Simulation summary

## Ti2WP2 (P4/mbm)
PET-OMAD-S (machine-learned potential) results
energy of formation: -1.00 eV/atom

## TiTaV2Ge2 (P4mm), Pb substituting for Ta, 1 in 4
PBEsol results
density of states within about 0.4 eV of the Fermi level: 0.656 states/eV per atom

## Zr₃NiSi₃ (No. 12), Ge_Si center (next to 1 Ni, 1 Si and 7 Zr), 8.33% Ge substitution
rMS-RPBEl results
density of states within about 0.4 eV of the Fermi level: 0.482 states/eV per atom

## TaIr3 (R-3m), (0001) surface, 4.5 Å film
r2SCAN+SOC results
work function: 4.90 eV